Computed values

We ran DFT (r2SCAN) on a (101)-oriented ordered Ca2Ge0.5Si0.5 surface (P4/mmm) and found that its NH2 adsorption energy (r2SCAN) is -0.04 eV.
We ran DFT (r2SCAN) on a (10-11)-oriented Mo6Se7 surface (R3) and found that its NH2 adsorption energy (r2SCAN) is -1.46 eV.